{"compound": "MoOBr₃Cl", "space_group": "P1", "method": "TM", "remark": "doubtful: it includes the strain energy of another functional's geometry", "mixing enthalpy with respect to I4 MoOBr₄ and I4 MoOCl₄ [meV per atom]": 1.654}